DFT results

When Ti incorporated on the Si sublattice in 4H-SiC in No. 186 (4H polytype, charge -1, spin 1/2, on the quasi-cubic site of Si, about C1 symmetry, nucleus: Si with 4 C at 1.84 to 1.90 Å, 3.18 Å from the atom with the most spin, the lower in isotropic coupling's size of 2 such) is calculated with PBEsol on HSE06 geometries (remark: not fully relaxed; sensitive to the k-mesh; the isotropic part lacks core polarization), the ²⁹Si isotropic hyperfine coupling constant is -18.3 MHz and the ²⁹Si anisotropic hyperfine parameter b (with A∥ = a + 2b) is -0.99 MHz. We ran HSE on a Cr interstitial defect in diamond cubic Si (charge +1, spin 5/2, about Td symmetry, nucleus: Si with 4 Si at 2.35 to 2.42 Å and 1 Cr at 2.75 Å, 2.75 Å from the atom with the most spin, mean of 6 alike) (remark: the isotropic part lacks core polarization) and found that its ²⁹Si isotropic hyperfine coupling constant is 1.26 MHz and its ²⁹Si anisotropic hyperfine parameter b (with A∥ = a + 2b) is -1.44 MHz.